(001) CsP$_{2}$Rh$_{2}$ surface [I4/mmm] / DFT (r2SCAN) / surface energy 0.34 J/m²
(10-14) GeNiO$_{3}$ surface [R-3] / r2SCAN+U / surface energy 1.34 J/m²
(111) Hf$_{3}$Ni$_{2}$Ta surface [Fd-3m], without spin polarization / DFT (r2SCAN) / surface energy 2.25 J/m²
(210) InO$_{6}$Sb$_{3}$ surface [P2$_{1}$/c] / r2SCAN+rVV10 / surface energy 0.56 J/m²
(101) F$_{5}$NOSi surface [P1] / r2SCAN+rVV10 / surface energy 0.20 J/m²
(101) O$_{3}$Rb$_{2}$Sn$_{2}$ surface [P4$_{2}$/nnm] / DFT (r2SCAN) / surface energy 0.49 J/m²
(001) B$_{2}$Cs$_{2}$O$_{6}$ScTl surface [P2$_{1}$] / DFT (r2SCAN) / surface energy 0.10 J/m²
(101) CaGeN$_{2}$ surface [P2$_{1}$2$_{1}$2$_{1}$] / r2SCAN+U / surface energy 1.61 J/m²